Calculated properties

| Crystal | Case | Method | Remark | Result |
|---|---|---|---|---|
| pristine bixbyite-type Y<sub>2</sub>O<sub>3</sub>(111) | Cl atom (in Cl3Hf; bonded to Hf, and to Y of the surface; one of 2 alike) of reacted HfCl4 (split into Cl3Hf (on O and Y) and Cl (on Y)), coverage 0.52 per nm² | r²SCAN on r²SCAN+rVV10 geometries | other products may be lower | ground-state QTAIM charge of Cl -0.75 e; Bader atomic charge q(Cl) in the core-hole final state, hole charge counted 0.02 e; adsorbate's uptake of Bader electrons in response to core ionisation (overstates the charge transfer) 0.22; range of initial-state Cl 2p3/2 core-level shifts among like atoms (max − min) 0.16 eV |
| bare (010) face of beta-Ga<sub>2</sub>O<sub>3</sub> | Cl atom (bonded to Ga of the surface) of reacted SiH2Cl2 (split into SiH2 (on O) and 2 × Cl (on Ga)), coverage 0.73 per nm² | r²SCAN on r²SCAN+rVV10 geometries | the surface is metastable, as it has a lower form; other products may be lower | ground-state QTAIM charge of Cl -0.58 e; Bader atomic charge q(Cl) in the core-hole final state, hole charge counted 0.12 e; adsorbate's uptake of Bader electrons in response to core ionisation (overstates the charge transfer) 0.29 |
| monoclinic zirconia | Cl<sub>O</sub>-Ta<sub>Zr</sub> associate, charge -2, on the O site with 3 Zr at 2.05 to 2.16 Å, atom: Cl with 3 Zr at 2.44 to 3.31 Å, 1 Ta at 2.46 Å and 8 O at 2.66 to 3.13 Å, part of the defect | DFT-r2SCAN | - | Cl Bader charge q (ground state) -0.70 e |
| clean Au(111) | Cl atom (in ClMoO2; bonded to Mo) of the adsorbed product of the step MoO2Cl2 → MoO2Cl* + Cl*, coverage 0.86 per nm² | r²SCAN on r²SCAN+rVV10 geometries | the real surface's full reconstruction is left out; the product may have lower forms | ground-state QTAIM charge of Cl -0.48 e; Bader atomic charge q(Cl) in the core-hole final state, hole charge counted 0.06 e; adsorbate's uptake of Bader electrons in response to core ionisation (overstates the charge transfer) 0.72 |